{"compound": "orthorhombic PdMgF4", "space_group": "Cmmm, orthorhombic", "system": "(010) surface, 13.3-Å-thick slab", "method": "HSE06 hybrid DFT", "electronic density of states near the Fermi level (within about 0.2 eV) [states/eV per atom]": 0.270}
{"compound": "Zr3Mn3Ge2Si", "space_group": "P-62m", "system": "(10-10) surface, 17.0 Å film", "method": "HSEsol", "net magnetic moment μ [μB/atom]": 0.97}
{"compound": "rhombohedral TaSc2LiO6", "space_group": "R3, rhombohedral", "system": "neutral oxygen vacancy (4-fold site), 70-atom supercell, elemental reference states", "method": "MACE-MPA-0 (machine-learned potential)", "E_form [eV]": 4.29}
{"compound": "monoclinic CuAu7Ag2", "space_group": "Pm, monoclinic", "method": "r2SCAN meta-GGA", "average distance between Ag and its 12 nearest neighbours [angstrom]": 2.905, "average distance between Au and its 12 nearest neighbours [angstrom]": 2.894}
{"compound": "monoclinic ZnSnS2", "space_group": "Cm, monoclinic", "system": "isolated sheet, 3 layers thick", "method": "HSE06+D3", "energy of cleavage [J/m^2]": 0.31}
{"compound": "In5P3As2", "space_group": "C2", "method": "r2SCAN meta-GGA", "formation energy from the elements [eV atom⁻¹]": -0.38}
{"compound": "Nb2VMo", "space_group": "F-43m", "system": "Hf substituting for V, 1 in 8", "method": "r2SCAN meta-GGA", "electronic density of states near the Fermi level (within about 0.4 eV) [states/eV per atom]": 1.188}
{"compound": "D03-ordered AlFe3", "system": "mercury on the aluminum site, 1-in-8 replacement", "method": "MVS", "electronic density of states near the Fermi level (within about 0.4 eV) [states/eV per atom]": 0.738, "spin polarization near the Fermi level [%]": -56.61, "net spin magnetization integrated over the cell [μB]": 62.81, "max. atomic spin moment m_s [μB]": 2.775}